Relaxed structures from a DFT study of these cases:
- a Ga vacancy with added 2 H near the interface of Al2O3 on GaN(0001)
- a Ga vacancy near the interface of Al2O3 on GaN(0001)

They can include metastable forms and reference structures, such as a clean host or a free molecule. Learned potentials proposed many of the starting structures, and made any amorphous part.

A periodic cell (Al52Ga74H6N75O79, charge +1, net moment 2 μB), relaxed in r2SCAN:
286
Lattice="11.4785 0 0 -0.4415 11.47 0 -0.3313 -0.3754 23.6772" pbc="T T T"
N 7.848 5.513 0.038
N 0.784 10.101 0.029
N 8.727 2.469 0.1
N 2.522 4.018 0.088
N 10.939 4.806 0.085
N 6.951 8.563 0.144
N 6.529 0.186 0.222
N 0.326 1.702 0.18
N 4.74 6.276 0.159
N 1.675 7.077 0.245
N 3.896 9.377 0.184
N 10.032 7.848 0.296
N 9.141 10.896 0.292
Ga 5.152 1.5 0.656
Ga 2.149 2.207 0.684
Ga 10.463 3.034 0.734
Ga 7.346 3.752 0.656
Ga 4.307 4.483 0.744
Ga 2.535 10.64 0.726
Ga 8.288 0.75 0.836
Ga 1.203 5.255 0.773
Ga 9.567 6.012 0.78
Ga 6.545 6.761 0.76
Ga 3.473 7.582 0.798
Ga 0.332 8.37 0.817
Ga 5.662 9.842 0.809
Ga 10.955 11.352 0.779
Ga 8.669 9.092 0.877
N 5.178 1.462 2.656
N 2.102 2.223 2.66
N 10.49 2.996 2.701
N 7.386 3.748 2.67
N 4.299 4.509 2.713
N 1.215 5.281 2.728
N 9.602 6.031 2.741
N 6.519 6.806 2.728
N 3.43 7.578 2.742
N 2.532 10.642 2.703
N 10.943 11.396 2.734
N 8.274 0.714 2.77
N 0.345 8.35 2.763
N 8.708 9.108 2.803
N 5.641 9.876 2.753
Ga 3.424 0.963 3.313
Ga 0.342 1.728 3.325
Ga 8.718 2.507 3.35
Ga 5.633 3.235 3.318
Ga 2.538 3.998 3.339
Ga 7.831 5.517 3.342
Ga 4.754 6.291 3.344
Ga 3.864 9.371 3.341
Ga 6.496 0.206 3.352
Ga 10.931 4.769 3.365
Ga 1.667 7.058 3.363
Ga 10.043 7.818 3.36
Ga 6.943 8.586 3.391
Ga 0.786 10.133 3.37
Ga 9.16 10.903 3.369
N 6.502 0.204 5.313
N 3.415 0.97 5.283
N 0.338 1.729 5.294
N 8.732 2.491 5.32
N 5.634 3.245 5.291
N 2.531 4.008 5.312
N 10.934 4.775 5.331
N 7.84 5.538 5.305
N 4.749 6.312 5.307
N 1.66 7.062 5.322
N 10.047 7.83 5.319
N 6.955 8.61 5.343
N 3.861 9.372 5.303
N 0.771 10.136 5.345
N 9.163 10.903 5.326
Ga 11.363 -0.041 5.915
Ga 8.271 0.705 5.944
Ga 5.175 1.473 5.934
Ga 7.398 3.759 5.934
Ga 4.307 4.521 5.911
Ga 9.601 6.047 5.944
Ga 6.522 6.815 5.933
Ga 3.424 7.587 5.932
Ga 0.334 8.342 5.922
Ga 5.624 9.891 5.942
Ga 2.543 10.656 5.903
Ga 2.094 2.228 5.95
Ga 10.497 2.993 5.96
Ga 1.216 5.284 5.968
Ga 8.734 9.113 5.95
N 2.74 10.726 7.834
N 11.333 0 7.88
N 8.279 0.689 7.91
N 5.169 1.48 7.898
N 2.085 2.231 7.93
N 10.51 2.979 7.933
N 7.407 3.76 7.894
N 4.308 4.535 7.866
N 9.595 6.039 7.904
N 6.536 6.837 7.884
N 3.423 7.593 7.893
N 0.288 8.13 7.859
N 8.757 9.116 7.913
N 5.626 9.906 7.902
N 1.21 5.281 7.953
H 0.114 10.78 8.15
Ga 8.728 2.474 8.529
Ga 5.632 3.268 8.5
Ga 2.572 4.008 8.539
Ga 7.829 5.548 8.545
Ga 4.771 6.32 8.481
Ga 6.971 8.633 8.508
Ga 6.499 0.225 8.556
Ga 3.415 1.007 8.606
Ga 0.346 1.728 8.631
Ga 10.895 4.777 8.575
Ga 1.708 7.059 8.597
Ga 10.013 7.803 8.603
Ga 3.878 9.35 8.556
Ga 9.158 10.894 8.576
H 0.862 9.922 9.701
N 5.626 3.279 10.437
N 4.779 6.35 10.403
N 6.989 8.692 10.438
N 6.468 0.271 10.519
N 8.733 2.469 10.467
N 2.601 3.996 10.505
N 7.808 5.555 10.503
N 10.06 7.774 10.543
N 3.851 9.393 10.486
N 9.217 10.91 10.516
N 3.381 0.963 10.563
N 0.338 1.661 10.627
N 10.87 4.772 10.551
N 1.696 7.05 10.564
N 0.809 10.019 10.716
Ga 7.399 3.746 11.034
Ga 1.219 5.233 11.01
Ga 5.137 1.556 11.148
Ga 10.459 2.962 11.141
Ga 4.377 4.595 11.073
Ga 6.513 6.891 11.07
Ga 3.49 7.602 11.107
Ga 8.768 9.135 11.102
Ga 5.638 9.931 11.077
Ga 8.274 0.695 11.177
Ga 2.09 2.257 11.217
Ga 2.577 10.638 11.238
Ga -0.098 -0.155 11.324
Ga 9.518 6.037 11.29
Ga 0.319 8.21 11.296
H 8.304 0.617 12.707
O 1.161 5.041 12.835
O 6.605 7.416 12.821
O 7.341 3.393 12.86
O 4.804 4.838 12.907
O 3.874 7.518 12.899
O 9.089 9.003 12.919
O 5.34 9.966 12.89
O 4.728 2.093 12.952
O 1.873 2.476 13.114
O 10.407 3.021 13.054
O 9 6.156 13.117
O -0.237 10.772 13.103
O 2.595 10.887 13.097
O 0.246 7.905 13.171
Al 8.162 7.704 13.674
Al 5.699 3.442 13.757
Al 0.508 3.62 13.811
Al 5.327 8.347 13.828
Al 8.753 2.915 13.895
Al 4.006 6.082 13.941
Al 0.85 6.411 13.925
Al 4.18 10.795 13.984
Al 3.32 2.225 14.125
Al 10.576 9.242 14.09
Al 1.133 11.23 14.332
O 8.669 1.329 14.727
O -0.362 5.391 14.713
O 2.42 6.217 14.781
O 5.527 0.49 14.948
Al 9.339 5.762 14.926
O 6.976 8.621 14.865
O 4.15 3.599 14.969
O 5.114 6.844 15.043
O 4.252 9.363 15.005
O 9.618 7.665 15.09
O 3.073 0.78 15.165
O 0.419 0.87 15.175
O 6.698 2.983 15.208
O 9.025 4.015 15.193
O 0.733 9.707 15.238
O 9.463 10.261 15.225
Al 10.15 0.516 15.381
O 0.884 3.42 15.535
Al 7.037 1.155 15.569
O 7.53 5.922 15.635
Al 7.995 9.617 15.966
Al 6.519 7.303 16.141
Al 7.497 4.213 16.314
Al 4.497 0.841 16.499
Al -0.108 4.812 16.46
O 7.257 11.082 16.539
Al 2.36 6.431 16.551
Al 0.55 1.999 16.678
Al 4.346 3.944 16.715
Al 4.033 9.109 16.699
O 10.294 1.367 16.894
O 9.751 5.764 16.93
O 2.517 8.18 16.857
Al 0.985 9.184 16.897
O 0.733 6.239 16.97
Al 9.655 7.545 17.03
O 7.991 8.235 17.091
O 6.147 1.421 17.168
O 3.815 2.356 17.272
O 5.928 4.509 17.35
O 3.264 5.195 17.42
O 5.316 8.023 17.35
O 10.797 8.864 17.415
O 3.951 10.743 17.431
O -0.208 3.487 17.676
O 8.485 3.783 17.797
Al 7.156 0.371 18.066
O 1.501 1.399 18.109
Al 9.606 2.465 18.079
O 1.563 9.887 18.48
Al 9.079 5.329 18.681
O 8.482 1.187 18.78
Al 3.27 2.325 18.951
O 9.722 7.193 18.975
Al 5.065 7.667 19.073
Al 10.264 9.289 19.093
Al 1.508 -0.003 19.217
Al 5.889 4.636 19.178
O 5.891 10.793 19.224
O 2.1 3.674 19.343
O 8.668 10.098 19.337
Al 4.076 10.659 19.348
O -0.645 11.003 19.295
Al 2.919 5.306 19.373
O 4.642 6.006 19.434
O 3.737 8.815 19.393
Al 0.272 3.444 19.465
O 1.677 6.644 19.471
O 3.385 0.615 19.597
O 10.551 2.142 19.61
O 10.644 4.926 19.617
Al 1.934 8.448 19.643
Al 9.839 0.472 19.695
O 4.786 3.281 19.656
O 7.527 5.217 19.689
Al -0.189 6.657 19.818
O 6.49 8.095 19.937
Al 7.096 9.692 19.86
O 0.107 8.509 20.067
O 1.564 -0.263 21.135
O 6.705 2.072 21.342
O 3.036 5.13 21.303
O 3.968 10.625 21.312
O 9.284 0.608 21.424
O 0.539 3.607 21.352
Al 5.224 2.946 21.536
O 5.798 4.771 21.532
O 2.031 8.667 21.463
O 3.4 2.292 21.557
O 8.928 3.859 21.586
Al 7.591 5.138 21.627
O 10.814 6.37 21.584
O 7.222 9.76 21.632
Al 3.158 0.466 21.662
O 8.02 6.926 21.722
O 4.816 7.65 21.736
O 10.015 9.274 21.742
Al 0.46 9.601 21.748
Al 10.587 4.549 21.842
Al 8.328 2.131 21.88
Al 2.233 3.644 21.88
Al 6.622 8.069 21.878
Al 4.47 5.899 21.966
Al 3.655 9.012 22.006
Al 9.625 7.54 22.144
Al 8.742 10.472 22.151
H -0.024 1.307 22.835
H 6.235 -0.215 22.878
H 1.329 6.73 22.901
N 3.084 0.522 23.645
N 5.251 2.879 23.65

A periodic cell (Al52Ga74H6N75O79, charge +6, net moment 1 μB), relaxed in r2SCAN:
286
Lattice="11.4785 0 0 -0.4415 11.47 0 -0.3313 -0.3754 23.6772" pbc="T T T"
N 7.873 5.489 0.045
N 0.812 10.083 0.043
N 8.752 2.452 0.101
N 2.539 4.003 0.081
N 10.963 4.785 0.133
N 6.555 0.166 0.245
N 0.348 1.692 0.184
N 4.768 6.255 0.176
N 6.98 8.548 0.166
N 3.927 9.357 0.214
N 1.703 7.056 0.25
N 10.052 7.832 0.282
N 9.171 10.901 0.26
Ga 5.173 1.479 0.673
Ga 2.169 2.195 0.685
Ga 7.361 3.734 0.665
Ga 2.559 10.624 0.734
Ga 8.314 0.73 0.844
Ga 10.481 3.011 0.76
Ga 4.318 4.47 0.75
Ga 1.234 5.245 0.797
Ga 9.584 6.012 0.796
Ga 6.566 6.751 0.78
Ga 3.495 7.568 0.821
Ga 0.35 8.348 0.809
Ga 5.685 9.826 0.841
Ga 10.977 11.341 0.773
Ga 8.7 9.097 0.868
N 5.198 1.451 2.673
N 2.122 2.217 2.664
N 10.503 2.983 2.72
N 7.399 3.734 2.675
N 4.314 4.504 2.719
N 1.231 5.269 2.743
N 6.535 6.803 2.746
N 2.549 10.634 2.713
N 10.96 11.39 2.733
N 8.297 0.698 2.785
N 9.61 6.022 2.752
N 3.442 7.575 2.767
N 0.352 8.32 2.752
N 8.728 9.111 2.808
N 5.653 9.867 2.788
Ga 3.441 0.955 3.313
Ga 0.366 1.718 3.323
Ga 5.648 3.225 3.329
Ga 2.556 3.988 3.349
Ga 0.795 10.099 3.329
Ga 6.522 0.196 3.375
Ga 8.734 2.491 3.364
Ga 10.945 4.758 3.375
Ga 7.844 5.503 3.355
Ga 4.771 6.286 3.361
Ga 1.679 7.043 3.377
Ga 10.052 7.806 3.368
Ga 6.969 8.582 3.414
Ga 3.874 9.367 3.367
Ga 9.193 10.895 3.388
N 6.528 0.203 5.346
N 3.418 0.972 5.299
N 0.363 1.726 5.305
N 8.738 2.481 5.335
N 5.633 3.244 5.301
N 2.541 4.014 5.321
N 10.934 4.764 5.343
N 7.829 5.532 5.315
N 4.748 6.332 5.327
N 1.659 7.05 5.334
N 10.033 7.814 5.329
N 0.768 10.075 5.292
N 6.962 8.627 5.376
N 3.836 9.4 5.362
N 9.219 10.905 5.381
Ga 2.484 10.679 5.845
Ga -0.027 -0.061 5.857
Ga 5.186 1.47 5.927
Ga 2.11 2.248 5.948
Ga 10.503 2.98 5.949
Ga 7.397 3.753 5.936
Ga 4.313 4.536 5.911
Ga 9.588 6.032 5.947
Ga 6.524 6.825 5.946
Ga 3.407 7.596 5.945
Ga 0.316 8.297 5.923
Ga 8.305 0.697 5.965
Ga 1.214 5.277 5.97
Ga 8.749 9.113 5.972
Ga 5.614 9.899 5.964
N 8.351 0.657 7.949
N 5.159 1.46 7.901
N 2.099 2.264 7.948
N 10.509 2.947 7.936
N 7.397 3.744 7.896
N 4.306 4.567 7.867
N 9.563 6.016 7.913
N 6.525 6.864 7.905
N 3.366 7.642 7.922
N 0.258 8.164 7.893
N 5.537 9.927 7.938
N 2.14 10.757 7.899
N -0.137 11.326 7.907
N 1.192 5.278 7.963
N 8.774 9.133 7.954
H 0.46 9.087 8.256
Ga 8.718 2.474 8.541
Ga 5.62 3.285 8.492
Ga 2.575 4.067 8.539
Ga 7.803 5.54 8.545
Ga 4.75 6.358 8.483
Ga 6.946 8.664 8.518
N 0.944 10.8 8.486
Ga 6.516 0.224 8.56
Ga 3.442 1.116 8.649
Ga 10.878 4.779 8.567
Ga 1.652 7.048 8.592
Ga 9.99 7.755 8.605
Ga 3.791 9.384 8.596
Ga 0.385 1.844 8.687
Ga 9.221 10.868 8.651
H 0.726 10.275 10.111
N 5.59 3.299 10.417
N 4.742 6.39 10.41
N 6.466 0.29 10.507
N 8.706 2.496 10.477
N 2.579 4.052 10.5
N 10.845 4.804 10.544
N 7.778 5.57 10.51
N 6.989 8.736 10.456
N 3.778 9.453 10.53
N 3.357 0.983 10.579
N 0.326 1.73 10.646
N 1.652 7.117 10.595
N 10.041 7.792 10.575
N 9.274 10.935 10.596
Ga 7.347 3.766 11.048
Ga 1.192 5.265 11.017
Ga 6.487 6.914 11.041
Ga 4.36 4.619 11.072
Ga 3.458 7.626 11.133
Ga 5.638 9.967 11.082
O 0.726 10.143 11.122
Ga 8.237 0.737 11.17
Ga 5.161 1.584 11.184
Ga 2.109 2.327 11.238
Ga 10.41 3.03 11.154
Ga 8.767 9.149 11.158
Ga 9.476 6.025 11.298
Ga 0.24 8.101 11.42
Ga 2.662 10.739 11.371
Ga 11.226 0.134 11.575
H 8.347 0.582 12.694
O 1.014 5.12 12.832
O 6.574 7.418 12.794
O 7.248 3.374 12.853
O 4.712 4.767 12.918
O 3.873 7.555 12.915
O 5.359 10.03 12.904
O 4.787 1.893 12.955
O 1.767 2.559 13.035
O 9.146 8.961 12.986
O 10.32 2.994 13.072
O 9.011 6.136 13.155
O 2.575 10.902 13.25
O 0.221 7.908 13.304
O -0.043 0.052 13.508
Al 8.11 7.653 13.651
Al 5.548 3.302 13.761
Al 0.388 3.699 13.793
Al 5.323 8.357 13.849
Al 8.622 2.898 13.89
Al 4.018 6.08 13.917
Al 4.256 10.864 14.015
Al 0.828 6.381 14.053
Al 1.147 11.146 14.338
Al 10.466 8.968 14.367
Al 2.725 2.513 14.531
O 8.56 1.276 14.703
O -0.359 5.212 14.81
O 2.445 6.176 14.761
Al 10.113 0.425 14.948
O 6.99 8.546 14.852
O 4.092 3.556 15.02
Al 9.287 5.694 14.97
O 5.104 6.834 15.043
O 4.334 9.427 15.031
O 5.21 0.616 15.162
O 6.638 2.932 15.199
O 8.965 3.961 15.19
O 9.647 7.562 15.183
O 0.583 9.729 15.247
O 1.29 3.296 15.333
O 9.396 10.201 15.255
O 2.191 0.972 15.389
Al 6.925 1.146 15.579
O 7.524 5.871 15.685
Al 7.913 9.582 15.981
Al 6.501 7.25 16.161
O 10.81 1.357 16.279
Al 7.469 4.132 16.334
O 7 10.979 16.399
Al 2.44 6.498 16.514
Al -0.145 5.012 16.619
Al 0.984 2.019 16.65
Al 4.092 9.15 16.728
Al 4.655 0.886 16.844
Al 4.346 3.963 16.752
O 0.741 6.478 16.777
O 2.566 8.248 16.768
Al 0.969 9.115 16.927
O 9.731 5.75 17.001
O 7.949 8.221 17.112
Al 9.6 7.539 17.172
O 6.275 1.469 17.296
O 3.8 2.361 17.336
O 5.942 4.463 17.383
O 3.235 5.211 17.407
O 5.315 7.995 17.358
O 10.77 8.869 17.427
O -0.002 3.465 17.473
O 4.02 10.743 17.54
Al 9.86 2.337 17.699
O 8.606 3.623 17.717
Al 7.28 0.269 18.013
O 1.586 1.42 18.239
O 8.836 0.946 18.253
O 1.588 9.843 18.47
Al 9.093 5.132 18.687
O 9.744 7.235 19.026
Al 3.297 2.318 19.084
Al 5.091 7.645 19.088
Al 10.304 9.267 19.143
Al 5.901 4.608 19.221
Al 1.578 -0.055 19.256
O 6.003 10.804 19.252
O -0.578 10.98 19.297
O 10.594 2.135 19.369
Al 0.32 3.42 19.422
O 2.131 3.698 19.357
O 10.755 4.924 19.426
Al 2.931 5.326 19.39
O 4.66 5.98 19.427
O 1.688 6.647 19.406
O 3.78 8.804 19.425
O 8.714 10.081 19.359
Al 4.183 10.633 19.454
Al 9.915 0.47 19.598
O 3.474 0.572 19.635
O 4.816 3.25 19.683
O 7.573 5.119 19.669
Al 1.974 8.438 19.671
Al -0.175 6.646 19.822
O 6.521 8.061 19.944
Al 7.156 9.643 19.881
O 0.159 8.492 20.103
O 1.623 -0.305 21.148
O 9.301 0.629 21.318
O 6.745 2.073 21.325
O 0.526 3.563 21.324
O 3.041 5.139 21.313
O 4.04 10.599 21.367
O 3.395 2.279 21.524
Al 5.255 2.928 21.543
O 5.827 4.76 21.517
O 2.077 8.63 21.49
O 8.985 3.84 21.575
Al 7.626 5.109 21.625
O 10.801 6.292 21.555
O 7.262 9.73 21.647
Al 3.202 0.439 21.682
O 8.034 6.889 21.723
O 10.048 9.254 21.737
O 4.852 7.623 21.755
Al 0.499 9.567 21.762
Al 8.361 2.122 21.877
Al 2.233 3.638 21.863
Al 10.621 4.504 21.926
Al 6.651 8.044 21.892
Al 4.493 5.881 21.978
Al 3.696 8.98 22.035
Al 9.642 7.513 22.12
Al 8.784 10.482 22.102
H 0 1.305 22.838
H 6.254 -0.248 22.899
H 1.383 6.704 22.906
N 5.27 2.857 23.645
N 3.113 0.508 23.658

A periodic cell (Al52Ga74H6N75O79, charge +6, net moment 1 μB), relaxed in r2SCAN:
286
Lattice="11.4785 0 0 -0.4415 11.47 0 -0.3313 -0.3754 23.6772" pbc="T T T"
N 0.816 10.105 0.037
N 8.755 2.468 0.101
N 2.54 4.023 0.081
N 10.965 4.806 0.136
N 7.878 5.505 0.051
N 6.557 0.18 0.241
N 0.35 1.725 0.159
N 4.769 6.272 0.179
N 6.986 8.559 0.167
N 3.939 9.366 0.203
N 9.163 10.914 0.244
N 1.704 7.075 0.255
N 10.057 7.848 0.282
Ga 5.179 1.497 0.668
Ga 2.172 2.213 0.677
Ga 7.363 3.75 0.667
Ga 2.582 10.648 0.697
Ga 10.966 11.378 0.725
Ga 8.314 0.745 0.841
Ga 10.481 3.033 0.76
Ga 4.319 4.487 0.753
Ga 1.235 5.264 0.802
Ga 9.587 6.031 0.803
Ga 6.566 6.766 0.785
Ga 3.495 7.586 0.825
Ga 0.352 8.369 0.804
Ga 5.692 9.839 0.839
Ga 8.705 9.112 0.869
N 11.381 -0.028 2.681
N 5.212 1.474 2.667
N 2.123 2.237 2.659
N 10.503 3.009 2.721
N 7.405 3.752 2.675
N 4.315 4.522 2.72
N 2.591 10.674 2.663
N 8.301 0.712 2.783
N 1.229 5.298 2.752
N 9.616 6.049 2.762
N 6.531 6.819 2.751
N 3.433 7.595 2.776
N 0.36 8.374 2.76
N 8.736 9.124 2.812
N 5.659 9.88 2.787
Ga 0.817 10.198 3.183
Ga 3.458 0.987 3.304
Ga 0.364 1.745 3.321
Ga 5.655 3.246 3.33
Ga 2.557 4.008 3.346
Ga 6.527 0.21 3.375
Ga 8.736 2.505 3.366
Ga 10.944 4.779 3.384
Ga 7.844 5.52 3.355
Ga 4.765 6.305 3.37
Ga 1.665 7.077 3.386
Ga 10.069 7.833 3.378
Ga 6.973 8.595 3.419
Ga 3.877 9.387 3.363
Ga 9.198 10.911 3.381
N 0.862 10.296 5.143
H 0.85 9.286 5.204
N 6.534 0.206 5.345
N 3.449 1.013 5.289
N 0.365 1.727 5.305
N 8.74 2.481 5.337
N 5.637 3.259 5.3
N 2.548 4.013 5.317
N 7.801 5.528 5.315
N 4.73 6.345 5.333
N 10.006 7.794 5.345
N 10.93 4.769 5.356
N 1.635 7.057 5.355
N 6.961 8.628 5.379
N 3.832 9.406 5.36
N 9.225 10.894 5.375
Ga -0.049 -0.047 5.89
Ga 5.207 1.49 5.936
Ga 7.394 3.747 5.948
Ga 4.317 4.543 5.922
Ga 2.562 10.74 5.877
Ga 8.31 0.694 5.973
Ga 2.115 2.25 5.954
Ga 10.504 2.978 5.961
Ga 1.228 5.234 5.996
Ga 9.536 5.989 5.973
Ga 6.507 6.83 5.96
Ga 3.396 7.608 5.977
Ga 8.738 9.114 6.002
Ga 5.618 9.901 5.973
Ga 0.17 7.878 6.244
N 5.156 1.45 7.905
N 2.1 2.256 7.945
N 10.516 2.937 7.942
N 7.396 3.737 7.904
N 4.305 4.559 7.873
N 9.559 6.022 7.933
N 6.516 6.857 7.914
N 3.362 7.631 7.938
N 5.525 9.921 7.941
N 2.138 10.717 7.893
N -0.152 11.281 7.901
N 8.36 0.645 7.951
N 1.199 5.284 7.98
N 0.268 8.244 8.03
N 8.758 9.121 7.968
Ga 8.722 2.464 8.545
Ga 5.616 3.275 8.501
Ga 4.74 6.353 8.496
Ga 6.937 8.658 8.531
N 0.916 10.672 8.455
Ga 6.518 0.216 8.564
Ga 3.426 1.083 8.64
Ga 2.572 4.06 8.552
Ga 10.881 4.779 8.579
Ga 7.801 5.539 8.562
Ga 1.627 7.1 8.647
Ga 3.763 9.384 8.595
Ga 9.249 10.849 8.648
Ga 0.388 1.801 8.674
Ga 10.023 7.787 8.662
H 0.718 10.201 10.051
N 5.585 3.288 10.424
N 4.738 6.38 10.421
N 6.461 0.282 10.511
N 8.705 2.484 10.481
N 2.577 4.039 10.509
N 7.771 5.558 10.523
N 6.979 8.726 10.467
N 3.772 9.441 10.533
N 3.349 0.966 10.574
N 0.325 1.71 10.638
N 10.843 4.792 10.555
N 1.655 7.1 10.638
N 10.023 7.776 10.62
N 9.268 10.92 10.597
Ga 1.191 5.252 11.03
Ga 7.344 3.751 11.05
Ga 4.356 4.609 11.079
Ga 6.482 6.904 11.053
Ga 3.459 7.618 11.148
Ga 5.627 9.959 11.084
O 0.719 10.117 11.083
Ga 8.237 0.722 11.171
Ga 5.148 1.573 11.185
Ga 2.103 2.311 11.233
Ga 10.413 3.012 11.152
Ga 8.754 9.142 11.176
Ga 9.471 6.011 11.313
Ga 0.237 8.1 11.426
Ga 2.641 10.721 11.359
Ga 11.234 0.107 11.558
H 8.341 0.57 12.695
O 1.011 5.108 12.845
O 6.571 7.409 12.806
O 7.245 3.362 12.856
O 4.713 4.769 12.924
O 3.876 7.553 12.929
O 5.358 10.025 12.908
O 4.76 1.903 12.955
O 1.759 2.545 13.031
O 9.133 8.962 13.005
O 10.319 2.987 13.076
O 9.006 6.129 13.171
O 2.569 10.891 13.241
O 0.214 7.905 13.316
O -0.041 0.038 13.5
Al 8.106 7.647 13.661
Al 5.544 3.302 13.76
Al 0.388 3.689 13.798
Al 8.624 2.895 13.89
Al 4.016 6.077 13.927
Al 5.322 8.353 13.855
Al 4.248 10.856 14.011
Al 0.823 6.376 14.056
Al 1.147 11.142 14.334
Al 10.464 8.965 14.374
Al 2.733 2.504 14.516
O 8.561 1.275 14.705
O -0.36 5.21 14.825
O 2.439 6.178 14.768
Al 10.116 0.422 14.941
O 6.987 8.542 14.861
O 4.089 3.558 15.019
Al 9.285 5.693 14.976
O 4.328 9.424 15.034
O 5.1 6.828 15.057
O 5.207 0.613 15.154
O 6.632 2.929 15.2
O 8.961 3.959 15.193
O 9.647 7.559 15.198
O 1.3 3.288 15.33
O 0.585 9.73 15.251
O 9.398 10.201 15.264
O 2.2 0.966 15.385
Al 6.923 1.142 15.573
O 7.525 5.871 15.695
Al 7.913 9.581 15.983
Al 6.5 7.249 16.169
O 10.816 1.358 16.271
Al 7.464 4.128 16.33
O 6.994 10.977 16.395
Al 2.436 6.502 16.52
Al 0.991 2.019 16.643
Al -0.15 5.02 16.631
Al 4.341 3.967 16.748
Al 4.09 9.153 16.73
Al 4.651 0.888 16.836
O 0.738 6.48 16.798
O 2.565 8.25 16.777
Al 0.97 9.124 16.93
O 9.725 5.753 17.023
O 7.949 8.227 17.122
Al 9.601 7.545 17.181
O 6.272 1.47 17.291
O 3.8 2.364 17.336
O 5.939 4.465 17.38
O 3.234 5.214 17.412
O 5.315 8.002 17.363
O 10.772 8.879 17.428
O -0.001 3.468 17.473
O 4.018 10.748 17.54
Al 9.865 2.329 17.688
O 8.603 3.61 17.714
Al 7.279 0.271 18.005
O 8.84 0.94 18.243
O 1.587 1.426 18.238
O 1.593 9.852 18.472
Al 9.088 5.104 18.685
O 9.757 7.273 19.04
Al 3.298 2.327 19.082
Al 5.093 7.65 19.09
Al 10.304 9.265 19.147
Al 5.899 4.615 19.213
O 6.005 10.807 19.247
Al 1.577 -0.048 19.254
O -0.578 10.983 19.298
O 10.591 2.139 19.365
Al 0.317 3.424 19.419
O 2.129 3.705 19.362
O 10.75 4.932 19.431
Al 2.932 5.333 19.388
O 4.662 5.986 19.427
O 1.689 6.655 19.412
O 3.785 8.812 19.433
O 8.717 10.09 19.373
Al 4.185 10.642 19.45
Al 9.914 0.472 19.595
O 3.479 0.585 19.637
O 4.817 3.261 19.683
O 7.572 5.119 19.668
Al 1.979 8.447 19.672
Al -0.173 6.658 19.822
O 6.528 8.059 19.941
Al 7.155 9.643 19.873
O 0.17 8.507 20.112
O 1.628 -0.293 21.145
O 9.298 0.64 21.314
O 6.745 2.087 21.329
O 0.524 3.571 21.326
O 3.042 5.152 21.314
O 4.047 10.612 21.364
O 3.397 2.297 21.522
Al 5.255 2.944 21.541
O 5.829 4.773 21.524
O 2.085 8.641 21.494
O 8.987 3.852 21.578
Al 7.627 5.118 21.624
O 10.808 6.304 21.558
O 7.252 9.737 21.641
Al 3.209 0.456 21.668
O 8.039 6.896 21.724
O 10.047 9.264 21.737
O 4.86 7.63 21.752
Al 0.504 9.577 21.753
Al 8.363 2.133 21.875
Al 2.233 3.653 21.86
Al 10.624 4.518 21.926
Al 6.655 8.05 21.89
Al 4.494 5.891 21.979
Al 3.707 8.989 22.023
Al 9.646 7.523 22.118
Al 8.775 10.489 22.086
H 0.006 1.362 22.813
H 6.256 -0.237 22.895
H 1.385 6.722 22.91
N 3.121 0.535 23.642
N 5.273 2.876 23.645
